{"compound": "Ti2Pt6B", "space_group": "Fm-3m", "method": "TM", "heat of formation [eV atom⁻¹]": -0.56}
{"compound": "KBaP", "space_group": "F-43m", "system": "+2.4% biaxial strain parallel to (110)", "method": "r2SCAN meta-GGA", "V/N [Å³ per atom]": 38.1}
{"compound": "TaP", "space_group": "I41md", "system": "-1% uniaxial strain along [001]", "method": "HSE06 hybrid DFT", "V/N [Å³ per atom]": 15.5}
{"compound": "WAs", "space_group": "I41md", "method": "DFT (PBEsol)", "electronic density of states near the Fermi level (within about 0.2 eV) [states/eV per atom]": 0.635, "mean magnitude of the group velocity on the Fermi surface [10⁵ m/s]": 4.110}